Computed values

When ZnCuS2 (P-4m2, tetragonal) is calculated with DFT-r2SCAN, the volume per atom is 18.4 Å^3/atom.
When Pt3CaB (Pm-3m, cubic) is calculated with r2SCAN+rVV10, the volume per atom is 15.5 Å^3/atom.